Simulation summary

We ran r2SCAN+rVV10 on the reaction SiH(NMe2)3 → SiH(NMe2)2* + NMe2* (dissociative adsorption) on bare (0001) face of low quartz (SiO2) terminated by siloxane groups (computational cell spanning 1.44 nm^2) (remark: one edge is a state of the slab's back) and found that its E_HOMO (slab, vs. vacuum, before reaction) is -8.78 eV and its lowest unoccupied orbital energy of the unreacted slab on the vacuum scale is -2.26 eV. When the reaction SiHOC(CH3)(CHC(CH3)(O))* → SiOC(CH3)(CHC(CH3)(O))* + H* on Co/Si-terminated CoSi2(110) is calculated with rev-vdW-DF2, the Si-H bond length in the transition state (breaking bond) is 2.29 Å, the TS imaginary mode frequency with a frozen slab (absolute value) is 489 cm^-1, the net Bader charge of the adsorbate at the transition state is -1.90 e and the ZPVE correction to the forward barrier height is -0.08 eV. We ran HSE06 on r2SCAN geometries on InAlP2 (P-4m2) at a substitutional Ge doping level of 1.4×10²¹/cm³ (12.5% of In positions) (ordered alloy, neutral dopants in a periodic supercell, undoped r2SCAN lattice parameters, without SOC) (remark: not checked against measurements) and found that its magnetic moment per dopant atom is 1 μ_B, its magnetic moment of the germanium atom is 0.16 μ_B and its magnetic moment on the neighbours of Ge is 0.28 μ_B. We ran HSE06 on r2SCAN geometries on the O atom (of those within 4 Å) whose 1s level changes most at an O vacancy holding one H (charge +1) in amorphous In-Zn-O with In:Zn = 1:3 (remark: such values missed their lab check; a learned potential made the glass; some sites aren't minima in HSE06; some sites include a lasting rearrangement of the glass) and found that its absolute value of C_Q(¹⁷O), averaged over 21 sites is 3.00 MHz, its smallest absolute ¹⁷O quadrupole coupling constant C_Q among 21 sites is 1.16 MHz, its unsigned ¹⁷O QCC (C_Q), max. over 21 sites is 5.22 MHz, its site-to-site variation in the absolute ¹⁷O quadrupole coupling constant C_Q (1σ, 21 sites) is 1.06 MHz, its mean magnitude of the ¹⁷O quadrupolar coupling constant C_Q over the 4 sites coordinated by 2 In and 2 Zn is 3.61 MHz and its mean magnitude of the ¹⁷O quadrupolar coupling constant C_Q over the 10 sites coordinated by 1 In and 3 Zn is 2.90 MHz. We ran HSE06 on r2SCAN geometries on an O atom (bonded to 1 In and 3 Zn at 1.92 to 2.30 Å) in amorphous mixed oxide of indium, gallium and zinc in the atomic proportions 10:1:1 (defect-free, melt-quenched sample 5) (remark: such values missed their lab check; a learned potential made the glass) and found that its C_Q (e²qQ/h) of ¹⁷O is -2.18 MHz. We ran optB86b-vdW on r2SCAN geometries on the point defect Ca(Si) in titanium monosilicide [Pnma] (rich limits from the elemental reference phases or the onset of spontaneous vacancy formation, neglecting secondary compound phases) (remark: not checked against measurements) and found that its solution energy of Ca under Ti-rich conditions, relative to bulk Ca is 3.21 eV and its solution energy of Ca under Si-rich conditions, relative to bulk Ca is 4.76 eV. When a Ti(Hf)-Si(Hf) pair in hafnium(IV) silicate [I41/amd] (charge +1, spin 1/2, about C1 symmetry, nucleus: O with 1 Si at 1.68 Å and 1 Hf at 2.16 Å, with the most spin) is calculated with r2SCAN on HSE06 geometries (remark: in a test radical the isotropic part was over 25% off the all-electron value), the ¹⁷O isotropic hyperfine coupling constant is -86.2 MHz and the anisotropic ¹⁷O hyperfine coupling constant b (A∥ = a + 2b) is -104 MHz. We ran G0W0@ωB97X-D3(BJ)//ωB97X-D3(BJ) on gaseous AuMe2(PMe3) (name: dimethyl(trimethylphosphine)gold) (remark: not checked against measurements) and found that its BE of occupied level 13 (levels counted from the highest, degeneracies grouped) is 12.8 eV, its BE of occupied level 14 (levels counted from the highest, degeneracies grouped) is 13.1 eV, its BE of occupied level 15 (levels counted from the highest, degeneracies grouped) is 13.4 eV, its BE of occupied level 16 (levels counted from the highest, degeneracies grouped) is 13.6 eV, its BE of occupied level 17 (levels counted from the highest, degeneracies grouped) is 14.3 eV and its BE of occupied level 18 (levels counted from the highest, degeneracies grouped) is 14.8 eV. We ran PBEsol ΔSCF on r2SCAN+rVV10 geometries on a B atom (in BCl2; bonded to 2 Cl, and to Ge of the surface) of reacted BCl3 (split into BCl2 (on Ge) and Cl (on Si)) on clean p(2×2)-reconstructed Si0.5Ge0.5(100) surface with asymmetric dimers (coverage = 0.82/nm2) (remark: its lab check passed, but had no case like this; one random arrangement of the alloy; other products may be lower; less sure, as electrons probably drifted into a level that the hole pulls down) and found that its binding energy E_b of the boron 1s level with respect to the vacuum level of the surface without adsorbates (calibrated to one measured line) is 196.28 eV. We ran PBEsol on the solute Sb on the (110) surface of Mo [Im-3m] (unreconstructed, with the step along [1-11], on the vicinal (5 4 -1) surface with terraces 11.5 Å wide, one Sb per 8.1 Å of step, with Sb attached to the step as an adatom) (remark: converged only to about 0.04 eV) and found that its work-function shift Δφ with respect to the clean surface is 0.04 eV. When N2H4 adsorbed on the (10-15) surface of Ru precovered with 1.2 chd per nm² (1.69 nm² cell, chd: 1,3-cyclohexadiene) is calculated with r2SCAN+rVV10//rev-vdW-DF2 (remark: the same calculation in rev-vdW-DF2 missed its lab check on clean surfaces), the chemisorption or physisorption energy (negative if bound) is -1.78 eV. When the aqueous cleavage of the Si-H bond of Si-H at a corner of a ten-atom cage cut from silicon and capped with H, as on a (111) face (a cluster model of silicon) by water (helped by NH3) (3 further explicit waters, etchant at 1 mol/L, an alternative to the lowest path found, associative path) is calculated with ωB97M-V/C-PCM//B3LYP-D4 (remark: this method missed its lab check), the Gibbs free energy barrier at 25 °C (largest rise from the reactants or any preceding minimum) is 126.6 kJ/mol. We ran HSE06 on La on Hf's site next to interstitial Li in monoclinic HfO2 [P21/c] (charge +1, spin 1/2, about C1 symmetry, nucleus: Hf with 7 O at 2.01 to 2.21 Å, 2.21 Å from the atom with the most spin) and found that its atomic spin population (Voronoi partitioning) is -0.005 electrons and its atomic d spin population ρ_d (PAW sphere) is -0.004 electrons. We ran PBEsol on the band of the umbrella of CH3 bonded to Al (one mode per cell) at the reacting site before the step Cl* + AlMe2* → AlMe2Cl (earlier: AlMe2Cl monomer dissociates at its bond to Cl) on adsorbate-free Rh(111) (slab model with a cell area of 1.0 nm²) (remark: not checked against measurements) and found that its infrared intensity I_⊥ (per cell, field perpendicular to the surface plane) is 5.1 km/mol. When cyclic CH2CH2CH2CH2CH2CH2 adsorbed on the Ir(100) surface is calculated with rev-vdW-DF2 (remark: this method missed its lab check), the chemisorption or physisorption energy (negative if bound) is -0.73 eV and the ΔE_form (ref. CH4(g) and H2(g)) is 3.08 eV. We ran r²SCAN on a Ga(Zr)-Cl(O) pair in m-zirconium(IV) oxide (defect charge -2, O site with CN = 3, host d(O–Zr) = 2.05–2.16 Å) (remark: such values missed their lab check) and found that its initial-state chemical shift of the oxygen 1s binding energy for one atom 2.2 Å from the centre of the defect, referenced to the perfect lattice is -0.16 eV, its initial-state chemical shift of the oxygen 1s binding energy for one atom 2.5 Å from the centre of the defect, referenced to the perfect lattice is -0.78 eV, its initial-state chemical shift of the oxygen 1s binding energy for one atom 2.9 Å from the centre of the defect, referenced to the perfect lattice is -0.25 eV, its initial-state chemical shift of the oxygen 1s binding energy for one atom 3.0 Å from the centre of the defect, referenced to the perfect lattice is -1.05 eV, its initial-state chemical shift of the oxygen 1s binding energy for one atom 3.1 Å from the centre of the defect, referenced to the perfect lattice is -0.82 eV and its oxygen 1s initial-state core-level shift (CLS) in binding energy with respect to the pristine crystal, for the one atom with the lower value among 2 inequivalent types 3.4 Å from the center of the defect is -0.42 eV. We ran r2SCAN ΔSCF on r2SCAN+rVV10 geometries on a Si atom (in C4H10NSi; bonded to N and 2 C, and to 2 Ti of the surface) of reacted SiMe2(NMe2)2 (split into C4H10NSi (on Ti), 2 × H (on Ti) and C2H6N (on Ti)) on adsorbate-free Ti(0001) (coverage = 0.84/nm2) (remark: not checked against measurements; other products may be lower) and found that its core-level Si 2p3/2 binding-energy shift (relative to Si bonded to 2 N and 2 C in gaseous SiMe2(NMe2)2, after adding the adsorbate-free surface's work function) is -1.23 eV, its initial-state part of the Si 2p3/2 shift (relative to Si bonded to 2 N and 2 C in gaseous SiMe2(NMe2)2, after adding the adsorbate-free surface's work function) is 1.71 eV and its final-state (screening) part of the Si 2p3/2 shift (relative to Si bonded to 2 N and 2 C in gaseous SiMe2(NMe2)2, after adding the adsorbate-free surface's work function) is -2.94 eV. When substitutional Ta on one Al site 2.9 Å below the Al-terminated NiAl(100) surface is calculated with rev-vdW-DF2, the z(Ta) − z(top atoms of clean surface) is -2.80 Å, the deviation of the tantalum atom from the regular lattice position is 0.05 Å, the shortest Ta–Ni distance is 2.53 Å, the shortest Ta–Al distance is 2.91 Å, the q_Bader(Ta) is 0.97 e and the maximum relaxation distance of any host atom is 0.14 Å. When the point defect Al(B) in hexagonal boron nitride (at the measured lattice, charge -1, spin 1/2, about Cs symmetry, nucleus: N with 2 B at 1.41 Å and 1 Al at 1.78 Å, 3.63 Å from the atom with the most spin, mean of 2 alike) is calculated with r2SCAN on HSE06 geometries (remark: this charge is never the stable one; in a test radical the isotropic part was over 25% off the all-electron value), the a_iso(¹⁴N) is 3.69 MHz and the ¹⁴N dipolar HFCC A_dip (A∥ = A_iso + 2A_dip) is 0.53 MHz. We ran HSE06 on Ca on Ga's site next to P on N's site in wurtzite GaN [P63mc] (net spin 1 μB at charge 0 and 0 μB at charge -1) (remark: the pair isn't bound at some charges) and found that its (0/-1) acceptor level above the valence band is 1.10 eV and its (0/-1) acceptor level below the conduction band is 2.11 eV. When an In atom (bonded to 5 O and 1 H; to 6 O without the defect; 1.92 Å from the defect) at an O vacancy holding two H (charge 0; as two H on metals; the missing O was bonded to 2 In and 2 Ga; nearest metals Ga at 1.6 Å, Ga at 1.9 Å, In at 2.9 Å, In at 3.4 Å and In at 3.5 Å) in amorphous mixed oxide of indium, gallium and zinc in the atomic proportions 3:2:1 is calculated with LAK on r2SCAN geometries (remark: such values missed their lab check, which had only other elements; a learned potential made the glass; includes a lasting rearrangement of the glass), the ¹¹⁵In quadrupolar coupling constant C_Q is -279 MHz. We ran r²SCAN on grain-boundary Mg in bcc W, S3 (112)[1-10] symmetric tilt boundary (0.74 nm² per solute atom) (remark: not checked against measurements) and found that its free-surface segregation energy, ΔE_seg^FS, relative to substitutional solute in bulk W, for the lowest-energy site on either fracture surface (negative = segregation favored) is -2.18 eV. We ran DD-PBE0 on HSE06 geometries on the point defect Bi(Y) in cubic yttrium sesquioxide (charge -1, spin 1/2, on the Y site with 6 O at a mean 2.28 Å, about C3 symmetry, nucleus: Y with 6 O at 2.24 to 2.34 Å, 3.74 Å from the atom with the most spin, mean of 3 alike) (remark: this charge is never the stable one) and found that its atomic spin population (Voronoi partitioning) is 0.028 electrons. We ran LAK on r2SCAN geometries on Pmc2₁ MgZnO2 with an Mo-for-Zn substitution level of 3.12% (6.6×10²⁰ cm⁻³) (ordered alloy, periodic array of neutral dopants, at the undoped r2SCAN lattice, site symmetry 1, no spin-orbit coupling) (remark: not checked against measurements; another form is close in energy, and other methods may prefer it) and found that its theoretical centre of the second-lowest majority-spin Mo d defect level in the gap relative to the valence-band edge is 2.56 eV, its theoretical bottom of the second-lowest majority-spin Mo d level in the gap (above the valence band edge) is 2.53 eV, its theoretical top of the second-lowest majority-spin Mo d level in the gap (above the valence band edge) is 2.57 eV, its filling of the second majority-spin Mo d level in the gap, counted from the bottom is 100 % and its share on Mo of the second-lowest majority-spin Mo d level in the gap is 69 %. We ran r2SCAN on r2SCAN+rVV10 geometries on the reaction Ga-O + H2O → Ga-OH + H-O of one molecule with one Ga-O bond in non-crystalline InGaZnO4 (at one typical 1.84 Å bond of the attacked GaO4 unit, leaving O shared by 2 Ga and 1 Zn, its other bonds at 118° and 122° to this one) (remark: barely checked against measurements; a learned potential made the glass; other bonds change too; probably about 0.2 eV too low, to judge by coupled cluster on molecules; the search is unsure in glasses with a metal; includes the molecule's move from another atom, where it may react more easily; the attacked bond doesn't fully break) and found that its reaction barrier measured from the molecule's most stable state beside the bond is 0.20 eV. When an O vacancy near the interface of orthorhombic Hf0.5Zr0.5O2(100) on amorphous Al2O3 (4.6 Å into the orthorhombic Hf0.5Zr0.5O2 from interface 2, at a site bonded to 1 Hf + 2 Zr) is calculated with HISS (remark: one site in one model; the same calculation in HSE06 missed its lab check), the effective correlation energy U for defect charge q = +1 is 0.56 eV, the effective correlation energy U for defect charge q = 0 is 1.25 eV and the effective correlation energy U for defect charge q = -1 is -0.17 eV. When lanthanum diffusing by the vacancy mechanism in iridium monosilicide [Pnma] (Si-site species + V_Si pair, cell setting with b < a < c) is calculated with r²SCAN (remark: this method missed its lab check; may not be converged with the cell's size; an upper bound), the Q at fixed vacancy concentration is -0.39 eV. We ran PBEsol on the tetragonal polymorph of ZrO2 (P42/nmc) with 6.25% of its cation sites taken by Sr and 12.5% by Ta (cell and ions relaxed to zero stress, single Zr26Ta4Sr2O64 SQS cell) (remark: the same calculation in r2SCAN+rVV10 missed its lab check; the tetragonal cell is distorted, and is tetragonal only on average; the atoms moved further after the cell was relaxed, which leaves some stress) and found that its tr(ε^S)/3 (static, relative) is 35.0, its smallest eigenvalue of the static ε_r tensor at zero strain change is 20.5, its intermediate principal static dielectric constant at constant strain is 38.4 and its maximum principal value of the clamped static dielectric tensor (constant strain) is 46.0. We ran r2SCAN+rVV10//rev-vdW-DF2 on the surface step H2* → 2 H* over Al-terminated RuAl(100) carrying 5.6 I per nm² (periodic surface cell of 1.07 square nanometres) (remark: not checked against measurements; a stray imaginary mode, so a lower structure may lie near) and found that its reaction energy relative to isolated adsorbed species, without coadsorbate interactions is -0.61 eV. We ran r²SCAN on Ge migration by the interstitial mechanism in ZrSiO4 [I41/amd] (path: the lowest for long-range travel along one line, charge 0) (remark: not checked against measurements) and found that its E_mig is 0.32 eV. We ran HSE06-D3(BJ)//r2SCAN+rVV10 on the etch step (*Si)SiF3 + Cl(g) → *Si• + SiClF3(g) (Cl• breaking the last Si-Si back bond; once the site has reacted with 2 F2) on Si(100)-(2×1), with one F on each dimer atom (1.18 nm² cell) (remark: this method missed its lab check on barriers; a barrierless path may exist; its electronic state is in doubt; semilocal DFT tends to lower or remove radicals' barriers; without the halogen atom's spin-orbit coupling) and found that its apparent activation barrier relative to the separated reactants is 0.26 eV. When the gas-phase reaction TaF5(PH3) → TaF5 + PH3 is calculated with a collision-limit estimate on CCSD(T)//PBE0-D3(BJ) (remark: not checked against measurements), the upper-limit estimate of log10(k_∞ / s⁻¹) at T = 200 °C is 10.6, the upper-limit estimate of log10(k_∞ / s⁻¹) at T = 300 °C is 11.6 and the upper-limit estimate of log10(k_∞ / s⁻¹) at T = 400 °C is 12.4.